| Crystal | System | Method | Remark | Result |
|---|---|---|---|---|
| α-cristobalite SiO2(101) with 4.9 single silanols per nm² | band of the rock of CH2 bonded to C and N (mixed with the rock of CH3 bonded to C; 2 modes per cell) at the reacting site after the step O-H* + SiMe3(NEt2) → O-SiMe2(NEt2)* + CH4, 1.6 nm² cell | DFT (PBEsol) | not checked against measurements; the product may have lower forms; rough, from few k-points | sum of the two in-plane components of the infrared intensity per cell 18 km/mol |
| H-covered Si(110) | band of the Ge-H stretch of GeH bonded to three Si (2 modes per cell) at the reacting site before the step H* + H* → H2(g) (at two top atoms that face each other across a trough (Ge-H and Ge-H)), 1.3 nm² cell | r2SCAN+rVV10 | not checked against measurements | IR intensity per cell from the dynamic dipole normal to the surface 31 km/mol |